BLYP gives alpha-PbAlO(BO3) a theoretical band gap of 3.26 eV.